Crystal  Case  Theory  Hirshfeld atomic charge of Mo [e]  Hirshfeld atomic charge of H [e]  Partial charge per Cl atom (Hirshfeld) [e]  Hirshfeld spin density on Mo  Hirshfeld spin density on H  Spin population (Hirshfeld) of each chlorine atom
gaseous MoHCl2⁻  quintet, anion of: dichlorohydridomolybdenum  ωB97X-D3(BJ)  0.15  -0.21  -0.47  3.69  0.03  0.14